DFT results

With DFT-r2SCAN, we obtain for OsReLuSi2 (#119) a density of 12.20 g/cm³, a cohesive energy of 6.38 eV/atom and a states at Fermi level of 0.64 per eV per atom.